{"compound": "monoclinic Sn₃Si₂GeO₁₂", "space_group": "P2", "system": "pressurized to 5 GPa", "method": "r2SCAN meta-GGA", "lowest optical phonon frequency at Γ (imaginary shown as negative) [cm-1]": 55.04}
{"compound": "tetragonal SnCdCs₂Br₂Cl₄", "space_group": "I4/mmm", "method": "rev-vdW-DF2", "lowest optical phonon frequency at Γ (imaginary shown as negative) [cm-1]": -37.55}
{"compound": "MgZnW2O8", "space_group": "P2", "system": "+3% biaxial strain in the (001) plane, other dimensions held", "method": "DFT (PBE)", "lowest optical phonon frequency at Γ (imaginary shown as negative) [cm-1]": 66.41, "mean electronic dielectric constant ε∞": 4.653, "direction-averaged n(0)": 2.157}
{"compound": "tetragonal Zn₄HgAs₃", "space_group": "P4/mmm", "method": "PET-OMAD-S (machine-learned potential)", "lowest optical phonon frequency at Γ (imaginary shown as negative) [cm-1]": 39.59}